Simulation summary

LAK on r²SCAN geometries run on amorphous InGaZnO4 cooled from the melt at 3 K/ps, In atom (with a share of the trapped electrons; neighbours O at 2.17, 2.25, 2.26, 2.26 and 2.63 Å; nearest metal Ga at 2.62 Å; 1.76 Å from the defect) at an O vacancy (charge 0; the missing O was bonded to 2 In and 1 Ga; nearest metals Ga at 1.5 Å, In at 1.8 Å, In at 2.4 Å, Zn at 3.2 Å and Zn at 3.2 Å) (remark: such values missed their lab check, which had only other elements; a learned potential made the glass) finished: QCC C_Q for In-115 = 223 MHz, EFG tensor asymmetry = 0.71